When the point defect Hg_{Cu} in SnCuScS3 (P21/m) (substituted fraction x = 1/6) is calculated with WC, the theoretical widest gap near the Fermi level is 0.257 eV and the theoretical gap between filled and empty levels is 0.000 eV.